Calculated properties

| Formula | Space group | Theory | Mean separation ⟨d⟩ between molybdenum and its 10 closest neighbors [Å] |
|---|---|---|---|
| Mo₃WGe₈ | #71 | DFT-r2SCAN | 2.710 |